We ran r²SCAN on a neutral Li vacancy defect in tetragonal LuLiO2 [I41/amd, no. 141] (μ_Li at the Li-rich limit) and found that its formation energy is 3.80 eV.